Calculated properties

Task: estimate the RPBE result for N diffusion along the coincidence interface of Ru(0001) with Al-terminated α-Al2O3(0001) (matched at 3:1 surface cells, rotated by 30°, Al2O3 strained by -1.6% and -1.6%) (remark: the same calculation in r2SCAN missed its lab check; an idealized interface; some host atoms leave their sites in the lowest form; the cell's two interfaces act on each other across the thin layer).
Answer: relative stability of the N interstitial (energy above the lowest-energy N state there) 0.00 eV